First-principles data

hexagonal IrLaZn (P-6m2), under uniaxial strain of +2.4% in the [1-100] direction / r2SCAN meta-GGA / V/N: 22.0 A^3/atom
Rb2HOCl (P21/m) / r2SCAN+D3(BJ)-ATM / V/N: 23.7 A^3/atom
tetragonal AlLa3 (I4/mmm) / BEEF-vdW / V/N: 31.0 A^3/atom
orthorhombic Co3Hf2In3Zn3Zr (Imm2) / GGA-PBEsol / V/N: 15.7 A^3/atom